Computed values

With DFT (r2SCAN), we obtain for the 15 O atoms (those within 4 Å of the defect) at an O vacancy holding one H (charge -1; as H on metal; the missing O was bonded to 2 In and 1 Ga; nearest metals Ga at 1.7 Å, In at 1.8 Å, In at 2.2 Å, Ga at 3.3 Å and Zn at 3.5 Å) in a-InGaZnO4 (cooling rate 3 K/ps) (remark: not checked against measurements; a learned potential made the glass; it may ionize in a larger cell; metals trap two of the electrons, and in HSE06 such forms are almost never as stable as charge +1; without the cell's charged background, about 0.2 eV higher per unit of positive charge) a mean O 1s ΔBE (initial state, same atoms, defective minus defect-free) of -0.16 eV.